{"compound": "Au5 In2 Pd1", "space_group": "Pbam", "system": "neutral Au vacancy (site 2 of 3), supercell of 32 atoms", "method": "HSE06 hybrid DFT", "N(E) within ~0.4 eV of EF [states/eV per atom]": 0.286}